{"compound": "PbSrSe2(1 1 0) surface", "space_group": "P4/mmm", "system": "film 15.4 angstroms in thickness", "method": "vdW-DF3-opt2", "ionization energy [eV]": 4.54}
{"compound": "AlGa2InSe6(0 0 1) surface", "space_group": "C2/c", "system": "film 9.8 angstroms in thickness", "method": "DFT (PBEsol)", "ionization energy [eV]": 5.98}
{"compound": "Cd5STe4", "space_group": "I-4m2", "system": "(100) surface, 4.5 Å film", "method": "HSE06 hybrid DFT", "ionization energy [eV]": 5.82}
{"compound": "TiCaN2(1 0 0) surface", "space_group": "Pmmn", "system": "film 7.2 angstroms in thickness", "method": "optB88-vdW", "ionization energy [eV]": 3.89}
{"compound": "ordered Ga0.4Al0.6P(11-20) surface", "space_group": "R3m", "system": "film 3.9 angstroms in thickness", "method": "HSEsol", "ionization energy [eV]": 6.38}
{"compound": "AlGa3BAs5(0 1 0) surface", "space_group": "Cm", "system": "film 5.8 angstroms in thickness", "method": "WC", "ionization energy [eV]": 5.13}
{"compound": "BaSeS", "space_group": "Cmcm", "system": "isolated sheet, layer count 3", "method": "r2SCAN+D3(BJ)", "ionization energy [eV]": 4.76}
{"compound": "ordered CdSe0.5Te0.5(0 1 0) surface", "space_group": "Pmn2_1", "system": "film 8.9 angstroms in thickness", "method": "r2SCAN meta-GGA", "ionization energy [eV]": 5.73}
{"compound": "MnKCl3(1 0 0) surface", "space_group": "P4/mbm", "system": "film 6.9 angstroms in thickness", "method": "BLYP", "remark": "not the ground state", "ionization energy [eV]": 4.70}
{"compound": "Cd3MgSTe3(11-20) surface", "space_group": "R3m", "system": "film 11.2 angstroms in thickness", "method": "r2SCAN meta-GGA", "ionization energy [eV]": 5.74}
{"compound": "ordered GeS0.25Se0.75", "space_group": "P2_1/m", "system": "isolated sheet, layer count 2", "method": "rVV10", "ionization energy [eV]": 4.88}
{"compound": "In5AsSb4", "space_group": "Cm", "system": "(010) surface, 9.1 Å film", "method": "HISS+SOC", "ionization energy [eV]": 5.11}